Calculations on Tl₂MnBr₄Cl₂ (I4/mmm) with r²SCAN+U+rVV10 yield a magnitude of ms(Mn) with SOC of 3.32 μ_B.
Calculations on manganese tantalum selenide (MnTa₄Se₈) (P6₃/mmc) with DFT-r2SCAN yield a magnitude of ms(Mn) with SOC of 4.22 μ_B.
Calculations on thallium cerium iron selenide (Tl₃Ce₃FeSe₈) (R3̄m) with r²SCAN+rVV10 yield a magnitude of ms(Ce) with SOC of 0.73 μ_B and a magnitude of ms(Fe) with SOC of 3.84 μ_B.
With DFT-r2SCAN, we obtain for CmP₅ (P2₁/m) a Cm spin moment magnitude (with SOC) of 6.65 μ_B.
With r²SCAN+U, we obtain for strontium uranium fluoride (SrUF₆) (Fm3̄m) a magnitude of ms(U) with SOC of 1.57 μ_B and a net spin magnetic moment including spin–orbit interaction of 1.90 μB per formula unit.
Calculations on Ti₂I₃Cl₃ (Pm) with r²SCAN+U+rVV10 yield a magnitude of ms(Ti) with SOC of 0.78 μ_B.
Calculations on MnFeSn4 (I4/mcm) with DFT-r2SCAN yield a magnitude of ms(Mn) with SOC of 3.82 μ_B and a magnitude of ms(Fe) with SOC of 2.38 μ_B.
Calculations on Cs2TlYbF6 (Fm-3m) with DFT-r2SCAN yield a magnitude of ms(Yb) with SOC of 0.88 μ_B and a net spin magnetic moment including spin–orbit interaction of 0.92 μB per formula unit.
Calculations on Hf3NiCu2 (Cmmm) with DFT-r2SCAN yield a magnitude of ms(Hf) with SOC of 0.15 μ_B and a net spin magnetic moment including spin–orbit interaction of 0.95 μB per formula unit.
With r²SCAN+rVV10, we obtain for CrTeSe (P3m1) a magnitude of ms(Cr) with SOC of 2.75 μ_B, a magnitude of ms(Te) with SOC of 0.20 μ_B, a magnitude of ms(Se) with SOC of 0.19 μ_B and a net spin magnetic moment including spin–orbit interaction of 2.48 μB per formula unit.
With DFT-r2SCAN, we obtain for TiNiIrPt (Pmmm) a magnitude of ms(Ni) with SOC of 0.57 μ_B, a magnitude of ms(Ir) with SOC of 0.20 μ_B and a net spin magnetic moment including spin–orbit interaction of 0.69 μB per formula unit.
With r²SCAN+U, we obtain for barium titanium tantalum oxide (Ba₃Ti₂TaO₉) (P3̄m1) a magnitude of ms(Ti) with SOC of 0.35 μ_B and a net spin magnetic moment including spin–orbit interaction of 1.00 μB per formula unit.
Calculations on CsLiOs2O8 (C2/m) with DFT-r2SCAN yield a magnitude of ms(Os) with SOC of 0.28 μ_B.
Calculations on sodium indium neptunium sulfide (Na₂InNpS₄) (P2/m) with DFT-r2SCAN yield a magnitude of ms(Np) with SOC of 3.41 μ_B.
Calculations on Sc5Sb3 (Pnma) with DFT-r2SCAN yield a magnitude of ms(Sc) with SOC of 0.00 μ_B.
With DFT-r2SCAN, we obtain for intermetallic TaMnRu₂ (P4/mmm) a magnitude of ms(Mn) with SOC of 3.88 μ_B.
With DFT-r2SCAN, we obtain for Cs₃Te₂OF₁₀ (I4/mmm) a magnitude of ms(O) with SOC of 0.19 μ_B.
Calculations on lanthanum chromium tin oxide (LaCrSnO₆) (P3̄1c) with r²SCAN+U yield a magnitude of ms(Cr) with SOC of 1.04 μ_B and a net spin magnetic moment including spin–orbit interaction of 1.00 μB per formula unit.
Calculations on thallium copper technetium chloride (TlCu₂TcCl₈) (P1̄) with r²SCAN+U+rVV10 yield a magnitude of ms(Cu) with SOC of 0.29 μ_B and a magnitude of ms(Tc) with SOC of 1.96 μ_B.
With DFT-r2SCAN, we obtain for intermetallic CePt₅ (P6/mmm) a magnitude of ms(Ce) with SOC of 0.83 μ_B.
With DFT-r2SCAN, we obtain for strontium protactinium niobium oxide (SrPaNb₂O₈) (I4̄) a magnitude of ms(Pa) with SOC of 0.72 μ_B.
With r²SCAN+rVV10, we obtain for potassium indium uranium sulfide (K₃InU₃S₈) (R3̄m) a magnitude of ms(U) with SOC of 2.15 μ_B and a net spin magnetic moment including spin–orbit interaction of 7.53 μB per formula unit.
With DFT-r2SCAN, we obtain for manganese rhodium tin boride (Mn₂Rh₅SnB₂) (P4/mbm) a magnitude of ms(Mn) with SOC of 4.22 μ_B.
With r²SCAN+U, we obtain for cobalt hafnium fluoride (CoHfF₆) (R3̄) a magnitude of ms(Co) with SOC of 2.66 μ_B.
With r²SCAN+rVV10, we obtain for FrVP₂S₇ (C2) a magnitude of ms(V) with SOC of 1.69 μ_B.
With r²SCAN+rVV10, we obtain for cobalt thorium bromide (CoThBr) (P3̄m1) a magnitude of ms(Co) with SOC of 0.50 μ_B.
Calculations on intermetallic FeNi₂Pt₈ (C2/m) with DFT-r2SCAN yield a magnitude of ms(Fe) with SOC of 3.48 μ_B, a magnitude of ms(Ni) with SOC of 0.99 μ_B, a magnitude of ms(Pt) with SOC of 0.32 μ_B and a net spin magnetic moment including spin–orbit interaction of 7.66 μB per formula unit.
With r²SCAN+U, we obtain for calcium actinium manganese oxide (CaAc₃Mn₄O₁₂) (Amm2) a magnitude of ms(Mn) with SOC of 3.31 μ_B and a net spin magnetic moment including spin–orbit interaction of 14.99 μB per formula unit.
Calculations on rubidium lithium neptunium chloride (RbLiNpCl₆) (P3̄1c) with r²SCAN+rVV10 yield a magnitude of ms(Np) with SOC of 2.72 μ_B and a net spin magnetic moment including spin–orbit interaction of 2.87 μB per formula unit.
Calculations on K3AmAs2S8 (C2/c) with r²SCAN+rVV10 yield a magnitude of ms(Am) with SOC of 5.66 μ_B and a net spin magnetic moment including spin–orbit interaction of 5.84 μB per formula unit.
Calculations on intermetallic Ti₂CrIr₅ (Pbam) with DFT-r2SCAN yield a magnitude of ms(Cr) with SOC of 2.76 μ_B and a net spin magnetic moment including spin–orbit interaction of 2.95 μB per formula unit.
With r²SCAN+U, we obtain for KSrNpO4 (I4mm) a magnitude of ms(Np) with SOC of 1.63 μ_B.